| formula | symmetry | case | method | shear modulus [GPa] | E-modulus [GPa] |
|---|---|---|---|---|---|
| MnCo4Ga2Al | P4/mmm | - | r²SCAN | 101 | 255 |
| ZrOTe | R-3m | - | r2SCAN+rVV10 | 30 | 74 |
| K2MnBr6 | Fm-3m | - | r2SCAN+rVV10 | 10 | 25 |
| ScRuPtAl | F-43m | - | r²SCAN | 102 | 260 |
| CrB-type zirconium monosilicide | - | - | PBE | 92.8 | 229 |
| LaMoN2H | P4/mmm | - | r²SCAN | 107 | 274 |
| CoAsO4 | P21/c | no spin | PBE | 117 | 292 |
| PdAuPb | Pnma | - | r²SCAN | 24 | 66 |
| BaSiO2Cl2 | P63/mmc | - | r2SCAN+rVV10 | 18 | 47 |
| SmRu | Pm-3m | - | PBE | 40.9 | 109 |
| Ti2Cd5Al2B2 | P-6m2 | - | r²SCAN | 30 | 80 |
| VMoReB6 | P3m1 | - | r²SCAN | 260 | 611 |